First-principles data

We ran the study of adsorption in HSE06+D4 (starting from r2SCAN's structures) on the (10-14) surface of CaGe(BO3)2 (space group R-3) and found that its adsorption energy E_ads of H2O calculated using HSE06 with the D4 dispersion correction is -1.02 eV.